Relaxed structures from a DFT study of interstitial H near the interface of SiO2 on Ge(001)

They can include metastable forms and reference structures, such as a clean host or a free molecule. Learned potentials proposed many of the starting structures, and made any amorphous part.

A periodic cell (Ge96H5O71Si30, charge -1), relaxed in r2SCAN:
202
Lattice="11.3532 0 0 0 11.3532 0 -0.0758 -0.4005 28.642" pbc="T T T"
O 11.153 0.045 0.147
O 8.079 8.01 0.094
O 5.601 11.145 0.328
O 11.264 5.654 0.405
Ge 10.044 10.098 0.594
Ge 6.893 6.928 0.833
Ge 10.199 4.345 0.926
Ge 6.664 1.033 1.022
Ge 1.887 1.98 1.012
Ge 4.396 10.034 1.019
Ge 3.648 3.701 1.061
Ge 1.144 6.703 1.113
Ge 11.21 8.508 2.128
Ge 8.378 5.48 2.163
Ge 8.48 11.205 2.178
Ge 2.757 -0.001 2.268
Ge 5.444 2.672 2.349
Ge 5.581 8.369 2.333
Ge 0.013 2.756 2.353
Ge 2.706 5.446 2.46
Ge 9.846 1.299 3.636
Ge 6.983 4.094 3.643
Ge 9.813 7.011 3.578
Ge 1.318 9.841 3.604
Ge 4.161 6.946 3.73
Ge 7.095 9.779 3.681
Ge 4.155 1.244 3.839
Ge 1.292 4.128 3.912
Ge 8.427 2.708 5.075
Ge 5.607 5.527 5.11
Ge 11.193 5.625 5.131
Ge 2.719 8.413 5.074
Ge 8.457 8.359 5.112
Ge 5.642 11.177 5.134
Ge 11.265 11.229 5.072
Ge 2.746 2.68 5.234
Ge 7.034 1.286 6.533
Ge 9.812 4.155 6.522
Ge 1.311 7.007 6.538
Ge 7.017 6.955 6.526
Ge 4.164 9.783 6.522
Ge 9.869 9.799 6.521
Ge 1.301 1.26 6.569
Ge 4.194 4.129 6.569
Ge 11.25 2.732 7.929
Ge 2.748 5.564 7.94
Ge 5.584 8.364 7.928
Ge 8.447 11.216 7.939
Ge 5.612 2.701 7.969
Ge 8.415 5.55 7.968
Ge 11.271 8.411 7.984
Ge 2.747 11.205 7.954
Ge 9.853 1.308 9.343
Ge 6.999 9.793 9.341
Ge 4.173 1.272 9.37
Ge 1.336 4.129 9.363
Ge 7.02 4.129 9.395
Ge 4.178 6.966 9.366
Ge 9.843 6.968 9.392
Ge 1.336 9.821 9.406
Ge 11.263 -0.071 10.785
Ge 2.756 2.693 10.787
Ge 8.447 2.692 10.781
Ge 5.588 5.546 10.794
Ge 11.282 5.544 10.795
Ge 2.78 8.397 10.778
Ge 8.405 8.403 10.79
Ge 5.591 11.199 10.78
Ge 7.029 1.258 12.181
Ge 4.192 4.099 12.2
Ge 9.88 4.082 12.202
Ge 1.368 6.991 12.176
Ge 6.986 6.983 12.224
Ge 4.176 9.801 12.236
Ge 9.806 9.885 12.173
Ge 1.337 1.3 12.251
Ge 8.437 5.516 13.549
Ge 11.284 8.498 13.489
Ge 5.635 2.654 13.595
Ge 2.786 5.541 13.58
Ge 2.735 -0.156 13.666
Ge 8.393 -0.111 13.693
Ge 11.28 2.698 13.706
Ge 5.56 8.387 13.692
Ge 9.912 6.994 14.8
Ge 4.171 1.28 15.035
Ge 7.068 4.074 14.989
Ge 1.324 4.23 15.06
Ge 4.124 6.96 15.098
Ge 1.328 9.765 15.1
Ge 6.961 9.8 15.138
Ge 9.837 1.277 15.155
Ge 0.364 6.196 16.208
Ge 3.034 3.022 16.289
Ge 5.479 5.317 16.326
Ge 2.223 7.864 16.349
Ge 8.686 8.469 16.254
Ge 8.788 3.076 16.417
Ge 5.527 -0.097 16.53
Ge 11.005 10.917 16.504
H 9.866 4.149 16.572
O 9.948 9.544 16.836
O 4.216 4.208 16.891
O 6.637 1.005 17.363
O 2.431 2.355 17.828
O 6.449 5.699 17.778
O 10.858 6.083 17.773
O 8.263 7.658 17.757
H 2.514 8.2 17.81
O 4.59 10.461 17.839
O 8.379 2.73 18.117
O 5.697 8.115 18.116
O 11.297 -0.009 18.21
Si 6.926 7.098 18.448
Si 7.049 1.954 18.61
O 1.286 4.552 18.726
Si 5.17 9.405 18.933
O 5.883 2.994 18.977
Si 2.218 3.3 19.119
Si 0.16 5.617 19.175
O 8.959 10.596 19.338
Si 10.562 10.75 19.534
O 3.575 3.938 19.684
O 6.417 10.018 19.731
O 0.832 6.898 19.905
O 11.085 9.271 19.915
O 7.293 1.119 19.965
O 4.065 8.906 19.98
Si 5.09 3.75 20.142
O 10.416 4.92 20.116
O 7.258 7.041 20.051
Si 7.645 10.92 20.212
O 1.58 2.441 20.328
O 5.618 5.223 20.458
O 10.856 0.398 20.767
Si 0.521 8.209 20.806
O 9.556 2.649 21.207
Si 6.891 5.897 21.153
Si 9.591 4.263 21.332
O 8.089 4.826 21.27
O 1.887 8.905 21.334
Si 3.426 8.413 21.376
O 3.387 6.786 21.475
O 5.155 2.98 21.565
O 1.684 4.571 21.832
O 7.878 10.659 21.781
Si 10.449 1.475 21.893
Si 1.621 2.926 21.88
O 11.087 7.702 22.134
Si 2.684 5.707 22.472
O 0.372 2.194 22.57
O 6.492 6.402 22.647
O 4.239 9.073 22.608
O 2.903 2.437 22.713
O 10.322 4.615 22.736
Si 4.27 3.277 22.893
O 9.673 0.706 23.083
O 3.889 4.839 23.135
Si 8.192 0.084 23.167
O 7.173 1.315 23.393
O 1.79 6.589 23.491
O 4.872 0.135 23.568
Si 0.391 7.423 23.603
Si 4.381 9.992 23.943
O 5.093 2.726 24.144
O 8.341 5.36 24.131
Si 5.795 1.278 24.235
Si 9.926 5.155 24.206
Si 7.077 6.338 24.173
O 0.648 8.848 24.291
O 7.998 10.386 24.369
O 10.708 6.541 24.468
O 7.575 7.819 24.541
O 2.942 10.138 24.622
O 5.54 9.393 24.918
Si 7.142 9.252 25.138
O 10.219 4.136 25.43
O 6.136 5.749 25.372
Si 1.677 9.471 25.377
O 6.077 1.03 25.811
O 8.268 2.47 26.064
O 2.278 8.226 26.229
O 0.893 10.542 26.285
Si 9.188 3.696 26.607
H 9.573 7.722 26.698
O 7.585 9.298 26.7
Si 6.852 2.083 26.771
Si 6.54 5.02 26.79
O 6.005 3.484 26.862
O 8.171 4.951 26.929
Si 8.701 8.506 27.596
Si 2.37 8.156 27.844
Si 1.176 10.838 27.9
O 1.359 1.202 28.004
O 9.868 3.218 27.978
H 2.699 10.789 28.015
O 5.96 5.839 28.064
O 7.16 1.469 28.214
H 3.944 3.742 28.298
O 2.057 6.647 28.328
O 3.867 8.587 28.31
O 1.237 9.137 28.461

A periodic cell (Ge96H5O71Si30, charge +1), relaxed in r2SCAN:
202
Lattice="11.3532 0 0 0 11.3532 0 -0.0758 -0.4005 28.642" pbc="T T T"
O 0.023 5.691 0.394
O 5.649 11.221 0.409
Ge 3.859 3.193 0.472
Ge 9.81 10.07 0.614
Ge 6.901 6.852 0.807
Ge 10.274 4.392 0.882
Ge 1.94 1.81 1.04
Ge 4.491 10.047 1.044
Ge 6.722 1.109 1.07
Ge 1.206 6.761 1.146
Ge 8.426 5.476 2.155
Ge 11.18 8.562 2.175
Ge 0.063 2.76 2.291
Ge 5.438 2.776 2.345
Ge 5.642 8.345 2.325
Ge 8.475 11.238 2.3
Ge 2.82 11.293 2.344
Ge 2.782 5.519 2.526
Ge 9.816 7.021 3.578
Ge 1.327 9.845 3.65
Ge 9.911 1.336 3.655
Ge 7.014 4.142 3.657
Ge 7.093 9.775 3.722
Ge 4.2 1.286 3.837
Ge 4.209 6.996 3.784
Ge 1.371 4.112 3.864
Ge 8.449 2.724 5.088
Ge 11.231 5.646 5.112
Ge 2.723 8.446 5.138
Ge 11.303 11.261 5.121
Ge 5.651 5.565 5.157
Ge 8.485 8.37 5.154
Ge 5.661 11.205 5.165
Ge 2.781 2.689 5.263
Ge 9.853 4.168 6.52
Ge 9.903 9.814 6.541
Ge 1.341 1.277 6.609
Ge 7.073 1.294 6.552
Ge 4.23 4.144 6.584
Ge 1.339 6.997 6.557
Ge 7.061 6.972 6.573
Ge 4.192 9.814 6.559
Ge 5.646 2.71 7.992
Ge 11.275 2.749 7.957
Ge 2.78 5.565 7.972
Ge 8.462 5.562 7.999
Ge 5.614 8.386 7.963
Ge 11.295 8.415 8.011
Ge 2.775 11.223 8.004
Ge 8.477 11.224 7.972
Ge 4.21 1.286 9.402
Ge 9.884 1.315 9.365
Ge 1.364 4.137 9.393
Ge 7.059 4.132 9.413
Ge 4.207 6.975 9.388
Ge 9.876 6.976 9.425
Ge 1.366 9.823 9.431
Ge 7.031 9.804 9.373
Ge 5.62 -0.146 10.816
Ge 11.288 -0.068 10.812
Ge 2.782 2.699 10.82
Ge 8.476 2.695 10.809
Ge 5.62 5.551 10.812
Ge 11.314 5.551 10.831
Ge 2.808 8.398 10.809
Ge 8.431 8.41 10.825
Ge 7.061 1.259 12.207
Ge 4.224 4.105 12.221
Ge 9.908 4.085 12.227
Ge 1.397 6.996 12.209
Ge 7.01 6.983 12.248
Ge 9.833 9.891 12.2
Ge 1.363 1.299 12.276
Ge 4.203 9.803 12.261
Ge 11.31 8.504 13.52
Ge 5.661 2.653 13.618
Ge 2.817 5.541 13.606
Ge 8.458 5.512 13.574
Ge 2.759 -0.158 13.692
Ge 8.417 -0.109 13.724
Ge 11.301 2.696 13.732
Ge 5.583 8.384 13.72
Ge 9.93 6.995 14.816
Ge 4.198 1.278 15.05
Ge 7.09 4.069 15.01
Ge 1.352 4.225 15.075
Ge 4.145 6.96 15.127
Ge 1.353 9.769 15.132
Ge 9.854 1.282 15.182
Ge 6.986 9.795 15.159
Ge 0.381 6.186 16.215
Ge 3.057 3.013 16.311
Ge 5.5 5.31 16.347
Ge 8.708 8.464 16.282
Ge 2.239 7.86 16.378
Ge 5.543 -0.109 16.547
Ge 8.8 3.075 16.455
Ge 11.024 10.924 16.528
H 9.876 4.147 16.61
O 9.982 9.537 16.835
O 4.231 4.207 16.905
O 6.652 0.993 17.372
O 2.45 2.319 17.832
O 6.493 5.685 17.778
O 10.849 6.036 17.756
O 8.286 7.665 17.787
H 2.531 8.191 17.838
O 4.599 10.433 17.832
O 8.375 2.722 18.145
O 5.711 8.09 18.124
O 11.29 0.003 18.231
Si 6.949 7.086 18.465
Si 7.044 1.94 18.63
O 1.254 4.482 18.721
Si 5.172 9.38 18.935
O 5.867 2.972 18.983
Si 2.21 3.252 19.129
Si 0.142 5.564 19.163
O 8.948 10.589 19.342
Si 10.553 10.727 19.54
O 3.557 3.917 19.689
O 6.409 9.996 19.743
O 0.827 6.85 19.869
O 11.066 9.231 19.866
O 7.276 1.101 19.983
O 4.053 8.878 19.967
Si 5.073 3.733 20.145
O 10.385 4.886 20.101
O 7.273 7.013 20.067
Si 7.635 10.902 20.222
O 1.587 2.386 20.341
O 5.601 5.211 20.441
O 10.855 0.34 20.799
Si 0.498 8.166 20.755
Si 6.88 5.86 21.149
O 9.555 2.603 21.212
Si 9.569 4.218 21.317
O 8.061 4.77 21.272
O 1.855 8.866 21.301
Si 3.396 8.388 21.353
O 3.373 6.763 21.476
O 5.146 2.975 21.576
O 1.677 4.532 21.825
O 7.87 10.636 21.791
Si 10.447 1.433 21.91
Si 1.619 2.885 21.888
O 11.052 7.648 22.074
Si 2.669 5.675 22.461
O 0.369 2.159 22.584
O 6.47 6.359 22.646
O 4.178 9.078 22.593
O 2.899 2.412 22.737
O 10.3 4.593 22.72
Si 4.262 3.262 22.906
O 9.669 0.671 23.109
O 3.87 4.822 23.149
Si 8.182 0.059 23.176
O 7.174 1.301 23.404
O 1.757 6.552 23.473
Si 0.355 7.379 23.537
O 4.861 0.137 23.574
Si 4.339 10.001 23.912
O 8.314 5.33 24.148
Si 5.797 1.27 24.24
O 5.093 2.718 24.16
Si 9.903 5.142 24.179
Si 7.048 6.305 24.167
O 0.622 8.82 24.202
O 10.667 6.541 24.437
O 7.955 10.363 24.383
O 7.526 7.794 24.539
O 2.893 10.181 24.6
O 5.472 9.37 24.899
Si 7.072 9.226 25.114
Si 1.615 9.476 25.272
O 10.223 4.139 25.414
O 6.118 5.723 25.388
O 6.097 1.006 25.82
O 8.303 2.444 26.082
O 2.2 8.305 26.232
O 0.745 10.526 26.159
Si 9.202 3.698 26.589
H 9.607 7.857 26.628
O 7.471 9.25 26.7
Si 6.883 2.053 26.772
Si 6.531 4.984 26.788
O 6.02 3.443 26.867
O 8.164 4.925 26.946
Si 8.615 8.463 27.541
Si 2.438 8.355 27.819
Si 0.752 10.814 27.751
O 9.953 3.254 27.946
O 1.586 0.811 28.018
H 4.35 1.835 28.062
O 5.915 5.759 28.085
O 7.22 1.466 28.231
O 3.935 8.834 28.185
O 2.097 6.908 28.422
O 10.695 -0.36 28.521
H 3.526 4.155 28.497
O 1.427 9.485 28.45
O 8.031 7.414 28.605

A periodic cell (Ge96H5O71Si30, charge +1), relaxed in HSE06:
202
Lattice="11.3532 0 0 0 11.3532 0 -0.0758 -0.4005 28.642" pbc="T T T"
O 11.339 5.688 0.347
O 5.688 11.131 0.346
Ge 9.849 10.099 0.617
Ge 6.937 6.848 0.796
Ge 10.282 4.375 0.876
Ge 3.637 3.694 1.016
Ge 6.795 1.181 1.078
Ge 1.993 1.856 1.078
Ge 1.142 6.784 1.104
Ge 4.429 9.929 1.12
Ge 11.181 8.561 2.136
Ge 8.453 5.469 2.15
Ge 0.056 2.739 2.293
Ge 8.48 11.238 2.288
Ge 2.842 -0.034 2.381
Ge 5.436 2.733 2.358
Ge 2.706 5.465 2.409
Ge 5.672 8.277 2.359
Ge 7.038 4.109 3.647
Ge 9.826 7.021 3.582
Ge 1.33 9.82 3.641
Ge 9.911 1.33 3.668
Ge 4.171 6.912 3.735
Ge 7.089 9.774 3.731
Ge 4.234 1.263 3.893
Ge 1.324 4.115 3.873
Ge 8.456 2.711 5.094
Ge 5.638 5.519 5.119
Ge 11.224 5.615 5.11
Ge 2.739 8.384 5.089
Ge 8.483 8.356 5.136
Ge 11.303 11.238 5.102
Ge 2.773 2.695 5.239
Ge 5.672 11.173 5.196
Ge 9.837 4.166 6.528
Ge 1.331 6.981 6.548
Ge 7.034 6.954 6.542
Ge 4.168 9.773 6.543
Ge 9.897 9.799 6.537
Ge 1.335 1.272 6.587
Ge 7.078 1.285 6.565
Ge 4.225 4.126 6.584
Ge 11.27 2.738 7.94
Ge 5.597 8.358 7.944
Ge 5.635 2.693 7.987
Ge 8.434 5.548 7.981
Ge 2.772 5.552 7.956
Ge 11.291 8.395 7.992
Ge 2.762 11.201 7.974
Ge 8.478 11.208 7.966
Ge 4.193 1.263 9.385
Ge 9.878 1.307 9.359
Ge 1.356 4.122 9.38
Ge 7.039 4.125 9.41
Ge 4.193 6.958 9.382
Ge 9.859 6.963 9.406
Ge 1.349 9.811 9.418
Ge 7.014 9.787 9.357
Ge 11.277 -0.082 10.799
Ge 2.769 2.68 10.8
Ge 8.461 2.684 10.794
Ge 5.601 5.537 10.807
Ge 11.296 5.536 10.807
Ge 2.79 8.386 10.791
Ge 8.417 8.393 10.802
Ge 5.604 11.189 10.798
Ge 7.038 1.251 12.195
Ge 4.204 4.088 12.21
Ge 9.892 4.074 12.214
Ge 1.377 6.981 12.192
Ge 6.996 6.976 12.237
Ge 4.183 9.79 12.249
Ge 9.813 9.876 12.183
Ge 1.348 1.287 12.264
Ge 11.288 8.485 13.499
Ge 5.639 2.644 13.609
Ge 2.793 5.524 13.588
Ge 8.443 5.503 13.556
Ge 2.738 -0.173 13.678
Ge 8.398 -0.124 13.701
Ge 11.285 2.683 13.715
Ge 5.565 8.376 13.704
Ge 9.912 6.983 14.807
Ge 4.17 1.266 15.042
Ge 7.074 4.067 14.998
Ge 1.331 4.21 15.067
Ge 4.128 6.942 15.103
Ge 1.327 9.749 15.111
Ge 6.964 9.792 15.149
Ge 9.84 1.263 15.158
Ge 0.363 6.17 16.208
Ge 3.032 2.999 16.31
Ge 5.479 5.302 16.337
Ge 2.221 7.842 16.349
Ge 8.682 8.452 16.266
Ge 8.787 3.059 16.424
Ge 5.527 -0.102 16.541
Ge 10.997 10.9 16.506
H 9.874 4.125 16.565
O 9.932 9.54 16.824
O 4.225 4.18 16.864
O 6.601 1.018 17.379
O 2.437 2.344 17.85
O 6.424 5.689 17.794
O 10.855 6.027 17.762
O 8.248 7.629 17.753
H 2.518 8.176 17.808
O 4.592 10.439 17.828
O 8.364 2.717 18.113
O 5.697 8.104 18.136
O 11.277 -0.017 18.205
Si 6.918 7.081 18.461
Si 7.038 1.952 18.626
O 1.241 4.491 18.772
Si 5.161 9.396 18.935
O 5.891 2.999 19.024
Si 2.23 3.282 19.146
Si 0.132 5.582 19.177
O 8.945 10.582 19.346
Si 10.546 10.746 19.529
O 3.579 3.985 19.647
O 6.395 10.014 19.745
O 0.801 6.878 19.883
O 11.065 9.267 19.905
O 7.291 1.106 19.97
O 4.044 8.901 19.973
O 10.379 4.918 20.131
O 7.255 7.019 20.062
Si 5.069 3.757 20.16
Si 7.63 10.907 20.213
O 1.674 2.406 20.384
O 5.609 5.212 20.524
O 10.841 0.403 20.755
Si 0.493 8.19 20.775
O 9.54 2.646 21.246
Si 6.89 5.898 21.181
O 8.075 4.823 21.325
O 1.854 8.883 21.314
Si 9.573 4.258 21.352
Si 3.393 8.41 21.355
O 3.375 6.789 21.495
O 5.061 2.968 21.574
O 7.861 10.638 21.783
Si 10.442 1.461 21.895
Si 1.631 2.91 21.923
O 1.693 4.555 21.856
O 11.063 7.681 22.107
Si 2.677 5.706 22.485
O 0.362 2.18 22.574
O 4.176 9.104 22.594
O 6.505 6.43 22.678
O 2.868 2.454 22.842
O 10.306 4.627 22.754
Si 4.243 3.293 22.932
O 9.677 0.664 23.082
Si 8.191 0.059 23.157
O 3.88 4.858 23.175
O 7.189 1.304 23.39
O 4.853 0.181 23.528
O 1.771 6.59 23.494
Si 0.372 7.415 23.563
Si 4.326 10.055 23.887
Si 5.803 1.294 24.2
O 5.128 2.752 24.151
Si 9.921 5.182 24.21
O 8.339 5.404 24.189
Si 7.047 6.337 24.207
O 0.623 8.858 24.234
O 7.96 10.367 24.372
O 10.699 6.57 24.472
O 2.885 10.248 24.575
O 7.468 7.821 24.661
O 5.448 9.455 24.907
Si 7.041 9.289 25.138
Si 1.629 9.537 25.274
O 10.224 4.166 25.438
O 6.116 5.695 25.397
O 6.089 1.011 25.783
O 8.298 2.457 26.058
O 2.247 8.368 26.216
O 0.791 10.589 26.183
Si 9.2 3.7 26.595
H 9.504 7.973 26.559
Si 6.883 2.053 26.731
O 7.398 9.396 26.746
Si 6.526 4.968 26.801
O 6.016 3.423 26.892
O 8.154 4.911 26.963
Si 8.577 8.565 27.541
Si 2.44 8.361 27.804
Si 0.814 10.867 27.776
O 9.916 3.221 27.953
O 1.677 0.847 28.057
O 7.207 1.363 28.149
O 5.925 5.741 28.101
H 5.95 10.409 28.131
H 3.926 3.63 28.221
O 3.95 8.794 28.211
O 2.063 6.923 28.386
O 10.754 -0.332 28.538
O 1.483 9.522 28.451
O 7.96 7.508 28.57

A periodic cell (Ge96H5O71Si30, net moment 1 μB), relaxed in HSE06:
202
Lattice="11.3532 0 0 0 11.3532 0 -0.0758 -0.4005 28.642" pbc="T T T"
O 0.008 5.707 0.416
O 5.675 11.189 0.418
Ge 3.88 3.172 0.469
Ge 9.812 10.067 0.654
Ge 6.909 6.853 0.81
Ge 10.282 4.398 0.899
Ge 1.945 1.814 1.049
Ge 6.724 1.098 1.075
Ge 4.5 10.044 1.055
Ge 1.187 6.779 1.173
Ge 8.431 5.479 2.162
Ge 11.185 8.566 2.168
Ge 5.441 2.744 2.322
Ge 0.067 2.761 2.3
Ge 5.639 8.336 2.332
Ge 2.823 11.29 2.348
Ge 8.463 11.253 2.298
Ge 2.767 5.516 2.512
Ge 6.998 4.134 3.642
Ge 9.82 7.025 3.59
Ge 9.906 1.34 3.661
Ge 1.324 9.847 3.659
Ge 7.092 9.774 3.727
Ge 4.201 1.284 3.843
Ge 4.195 6.999 3.789
Ge 1.357 4.114 3.881
Ge 8.437 2.728 5.077
Ge 5.639 5.558 5.137
Ge 11.228 5.626 5.106
Ge 2.732 8.442 5.128
Ge 8.478 8.365 5.146
Ge 11.296 11.262 5.113
Ge 5.656 11.2 5.159
Ge 2.78 2.689 5.251
Ge 7.066 1.293 6.548
Ge 9.829 4.175 6.52
Ge 1.333 6.995 6.547
Ge 9.894 9.812 6.538
Ge 1.333 1.284 6.601
Ge 4.225 4.142 6.58
Ge 7.043 6.969 6.562
Ge 4.177 9.822 6.559
Ge 11.262 2.752 7.939
Ge 5.598 8.382 7.947
Ge 5.638 2.707 7.98
Ge 2.771 5.563 7.956
Ge 8.441 5.559 7.989
Ge 11.291 8.408 7.992
Ge 2.764 11.227 7.995
Ge 8.47 11.222 7.959
Ge 4.197 1.288 9.394
Ge 9.874 1.316 9.355
Ge 1.352 4.136 9.379
Ge 7.042 4.131 9.409
Ge 4.194 6.973 9.378
Ge 9.864 6.975 9.41
Ge 1.351 9.821 9.42
Ge 7.015 9.803 9.359
Ge 5.606 -0.15 10.8
Ge 11.276 -0.073 10.796
Ge 2.768 2.699 10.803
Ge 8.463 2.692 10.795
Ge 5.603 5.547 10.802
Ge 11.299 5.548 10.811
Ge 2.793 8.396 10.792
Ge 8.419 8.406 10.803
Ge 7.045 1.257 12.196
Ge 4.206 4.1 12.21
Ge 9.895 4.082 12.213
Ge 1.382 6.99 12.193
Ge 6.998 6.983 12.232
Ge 4.186 9.8 12.247
Ge 9.816 9.886 12.184
Ge 1.351 1.296 12.261
Ge 11.292 8.494 13.498
Ge 5.642 2.649 13.604
Ge 2.798 5.535 13.589
Ge 8.445 5.512 13.553
Ge 2.741 -0.164 13.678
Ge 8.402 -0.118 13.705
Ge 11.288 2.69 13.713
Ge 5.567 8.38 13.698
Ge 9.919 6.987 14.805
Ge 4.181 1.268 15.042
Ge 7.075 4.072 14.991
Ge 1.339 4.214 15.062
Ge 4.133 6.951 15.103
Ge 1.331 9.757 15.11
Ge 6.967 9.789 15.144
Ge 9.847 1.27 15.16
Ge 0.373 6.174 16.201
Ge 3.041 3.004 16.301
Ge 5.481 5.305 16.331
Ge 2.227 7.85 16.348
Ge 8.687 8.455 16.262
Ge 8.79 3.068 16.416
Ge 5.532 -0.112 16.541
Ge 11.004 10.906 16.509
H 9.873 4.138 16.561
O 9.931 9.551 16.822
O 4.224 4.19 16.872
O 6.632 0.993 17.369
O 2.447 2.331 17.835
O 6.441 5.689 17.78
O 10.87 6.024 17.758
O 8.258 7.633 17.752
H 2.519 8.183 17.809
O 4.602 10.436 17.839
O 8.369 2.721 18.106
O 5.707 8.1 18.136
O 11.29 -0.026 18.212
Si 6.93 7.077 18.456
Si 7.054 1.936 18.614
O 1.27 4.488 18.749
Si 5.174 9.389 18.942
O 5.887 2.963 19.004
Si 2.235 3.263 19.134
Si 0.157 5.572 19.166
O 8.963 10.562 19.351
Si 10.564 10.726 19.534
O 3.586 3.936 19.666
O 6.413 10.009 19.744
O 0.832 6.865 19.87
O 11.087 9.245 19.899
O 7.317 1.098 19.96
O 4.068 8.887 19.988
O 10.41 4.9 20.118
O 7.265 7.005 20.056
Si 5.086 3.725 20.155
Si 7.649 10.899 20.215
O 1.646 2.389 20.357
O 5.628 5.187 20.483
O 10.86 0.371 20.768
Si 0.518 8.17 20.771
O 9.569 2.625 21.219
Si 6.902 5.868 21.161
Si 9.595 4.237 21.333
O 8.096 4.799 21.286
O 1.875 8.865 21.312
Si 3.415 8.394 21.371
O 3.393 6.77 21.501
O 5.113 2.951 21.575
O 1.71 4.53 21.837
O 7.876 10.639 21.783
Si 10.457 1.444 21.895
Si 1.642 2.886 21.901
O 11.084 7.648 22.092
Si 2.693 5.674 22.479
O 0.38 2.16 22.57
O 4.191 9.086 22.61
O 10.324 4.598 22.736
O 6.504 6.375 22.656
O 2.895 2.414 22.786
Si 4.266 3.254 22.922
O 9.68 0.67 23.083
Si 8.197 0.054 23.166
O 3.892 4.818 23.161
O 7.185 1.288 23.401
O 1.777 6.542 23.489
O 4.867 0.14 23.59
Si 0.383 7.377 23.555
Si 4.359 10.003 23.932
Si 5.816 1.266 24.247
O 5.117 2.714 24.16
Si 9.926 5.143 24.197
O 8.342 5.343 24.151
Si 7.073 6.31 24.181
O 0.655 8.816 24.214
O 7.983 10.353 24.365
O 10.696 6.538 24.451
O 7.544 7.796 24.559
O 2.919 10.17 24.627
O 5.505 9.378 24.9
Si 7.103 9.234 25.125
Si 1.636 9.472 25.297
O 10.238 4.135 25.423
O 6.145 5.719 25.393
O 6.125 1.005 25.819
O 8.33 2.433 26.094
O 0.763 10.524 26.168
O 2.208 8.298 26.252
Si 9.221 3.69 26.603
H 9.629 7.89 26.653
O 7.51 9.285 26.698
Si 6.908 2.045 26.782
Si 6.551 4.973 26.794
O 6.044 3.433 26.855
O 8.18 4.914 26.94
Si 8.63 8.486 27.565
Si 2.438 8.347 27.842
Si 0.75 10.809 27.763
O 1.573 0.807 28.033
H 4.321 1.833 28.013
O 9.965 3.261 27.96
O 5.934 5.727 28.096
O 7.23 1.453 28.233
O 3.93 8.827 28.205
O 2.093 6.908 28.446
O 10.686 -0.382 28.509
O 1.428 9.483 28.457
H 3.56 4.165 28.558
O 8.005 7.409 28.566
